{"compound": "Mg3HgO2S2", "space_group": "C2", "method": "DFT-r2SCAN", "transverse wave speed cT in a polycrystalline solid [km s⁻¹]": 2.415, "elastic-constant Debye temperature TD [K]": 311.6}
{"compound": "Sn5GeSi6N16", "space_group": "P1, triclinic", "method": "DFT-PBEsol", "transverse wave speed cT in a polycrystalline solid [km s⁻¹]": 3.909, "elastic-constant Debye temperature TD [K]": 551.6}